According to r²SCAN, the zirconium telluride ZrTe (No. 129) has a surface energy of the lowest termination of the easiest face of 0.09 J/m² and a work function of the lowest termination of the easiest face of 3.66 eV.

At the r²SCAN+rVV10 level, the niobium telluride Nb5Te4 (No. 87) shows a surface energy of the lowest termination of the easiest face of 0.39 J/m².

According to r²SCAN, the scandium hafnium nitride ScHf5N5 (No. 12) has a surface energy of the lowest termination of the easiest face of 1.68 J/m².

According to r²SCAN, Mn3Al2Ge (P4/mmm) has a surface energy of the lowest termination of the easiest face of 0.85 J/m² and a work function of the lowest termination of the easiest face of 5.14 eV.

According to r²SCAN, the Hf-Fe-Bi compound Hf4FeBi2 (No. 140) has a surface energy of the lowest termination of the easiest face of 0.48 J/m² and a work function of the lowest termination of the easiest face of 4.73 eV.

According to r²SCAN+rVV10, the barium platinum silicide BaPtSi (No. 198) has a surface energy of the lowest termination of the easiest face of 0.89 J/m² and a work function of the lowest termination of the easiest face of 2.20 eV.

According to r²SCAN, the scandium rhodium germanide ScRhGe (No. 62) has a surface energy of the lowest termination of the easiest face of 1.48 J/m² and a work function of the lowest termination of the easiest face of 3.49 eV.

At the r²SCAN level, W5Mo7 (P2/m) shows a surface energy of the lowest termination of the easiest face of 3.16 J/m² and a work function of the lowest termination of the easiest face of 4.12 eV.

At the r²SCAN level, Zr2PbC MAX phase shows a surface energy of the lowest termination of the easiest face of 0.86 J/m² and a work function of the lowest termination of the easiest face of 4.87 eV.

At the r²SCAN level, the Sc-Mg-Ag compound Sc4MgAg3 (No. 47) shows a surface energy of the lowest termination of the easiest face of 0.83 J/m² and a work function of the lowest termination of the easiest face of 3.78 eV.

At the rev-vdW-DF2 level, La3Sb2S (No. 70) shows a surface energy of the lowest termination of the easiest face of 0.65 J/m².

According to r²SCAN, Sc6Fe2Tl (Immm) has a surface energy of the lowest termination of the easiest face of 1.21 J/m².

At the r²SCAN level, the Ta-W compound Ta5W4 (No. 139) shows a surface energy of the lowest termination of the easiest face of 2.84 J/m² and a work function of the lowest termination of the easiest face of 3.97 eV.

According to r²SCAN, the V-Au compound V5Au (No. 65) has a surface energy of the lowest termination of the easiest face of 1.62 J/m².

According to r²SCAN, the scandium hafnium nitride Sc4HfN4 (No. 166) has a surface energy of the lowest termination of the easiest face of 1.61 J/m² and a work function of the lowest termination of the easiest face of 4.52 eV.

At the r²SCAN level, the La-Ni-Ga compound LaNi2Ga5 (No. 71) shows a surface energy of the lowest termination of the easiest face of 1.03 J/m² and a work function of the lowest termination of the easiest face of 4.28 eV.